First-principles data

When an O atom (bonded to H and O; donating an H bond to O) of intact adsorbed H2O2 on hydroxylated anatase TiO2(001) slab with 4.7 terminally bound OH per nm² of surface (coverage 0.78 per nm²) is calculated with r²SCAN ΔSCF on r²SCAN+rVV10 geometries (remark: not checked against measurements; the real surface's full reconstruction is left out), the initial-state part of the O 1s shift (relative to O bonded to H and O in gaseous H2O2) is 0.86 eV.
We ran transition-state theory with Eckart tunneling on PBE0-D3(BJ)//ωB97X-D3(BJ) on HfH2Cl2 + SiH4 → HfH3Cl + SiH3Cl (gas-phase ligand exchange) (remark: not checked against measurements) and found that its log10 of the rate constant in cm³ molecule⁻¹ s⁻¹ (100 °C, high-pressure limit) is -27.8, its log10 of the rate constant in cm³ molecule⁻¹ s⁻¹ (200 °C, high-pressure limit) is -24.5, its log10 of the rate constant in cm³ molecule⁻¹ s⁻¹ (300 °C, high-pressure limit) is -22.6 and its log10 of the rate constant in cm³ molecule⁻¹ s⁻¹ (400 °C, high-pressure limit) is -21.2.
We ran ωB97X-D3(BJ) on the TS of the protolysis SiH(CH3)3(g) + PH3(g) → CH3SiH(CH3)PH2(g) + CH4(g) (singlet path) and found that its magnitude of the imaginary frequency is 1137 cm-1, its Si-H distance (additional bond between the two reactants) is 1.71 Å, its Si-H Mayer bond order (additional bond between the two reactants) is 0.26 and its total Hirshfeld charge on the first reactant's atoms is 0.18 e.
When AlCl3 adsorbed on Al-terminated θ-CuAl2(001) precovered with 2.2 acac per nm² (1.83 nm² cell, acac: acetylacetonate) is calculated with RPBE//rev-vdW-DF2 (remark: the same calculation in rev-vdW-DF2 missed its lab check on clean surfaces; the surface itself rearranges; the layer rearranges into a lower form than its reference; the clean surface's cell may differ in width), the change in adsorption energy from the clean surface (positive if weaker) is 0.63 eV.
We ran DFT-r2SCAN on an O atom (bonded to 2 Ga and 1 Zn; 2.88 Å from the defect) at an O vacancy (charge +2; the missing O was bonded to 3 Ga; nearest metals Ga at 1.7 Å, Ga at 1.9 Å, Ga at 2.5 Å, Ga at 3.3 Å and Zn at 3.3 Å) in a-GaZnO (Ga:Zn = 2:1) (remark: not checked against measurements; a learned potential made the glass; includes a lasting rearrangement of the glass; without the cell's charged background, about 0.2 eV higher per unit of positive charge; with the core hole its sign may differ) and found that its initial-state O 1s binding-energy shift (relative to its element's mean in the defect-free film) is -0.28 eV and its initial-state O 1s binding-energy shift (relative to the same atom without the defect) is -0.01 eV.
When the aqueous cleavage of the Mo-N bond of MoO2(OH)-NHMoO2OH (a cluster model of the oxidised surface of a nitride of Mo) by HF2⁻ (3 further explicit waters, etchant at 1 mol/L, a path on which the metal first binds the new group) is calculated with ωB97M-V/SMD//B3LYP-D4 (remark: this method missed its lab check; another path, with a much lower barrier, may be taken instead; the metal has fewer neighbors than in many solids, so may react far more easily than its film; the metal may hold too few waters; ωB97M-V's barriers on metals are below measured ones; forms with a further bridge, which can be much lower, were left out), the Gibbs energy barrier at 25 °C (largest rise from the reactants or any minimum reached first) is 20.9 kJ/mol and the log10 of the Eyring rate per bond in s⁻¹ (25 °C, 1 mol/L of etchant) is 9.1.
We ran PBEsol ΔSCF on r²SCAN+rVV10 geometries on a C atom (in C5HF6O2; bonded to H and 2 C) of reacted hexafluoroacetylacetone (enol) (split into C5HF6O2 (on Mg) and H (on O)) on bare MgO(100) (coverage 0.71 per nm²) (remark: its lab check passed, but had no case like this; other products may be lower; less sure, as electrons probably drifted into a level that the hole pulls down) and found that its core-level C 1s binding energy (from the vacuum level of the adsorbate-free surface, calibrated to one measured line) is 289.50 eV.
We ran r²SCAN+rVV10 on initially unpassivated gold (100) surface with chlorine adsorbed to an areal density of 3.0 atoms/nm² (1.34 nm² cell) and found that its number of broken back bonds in the cell is 0.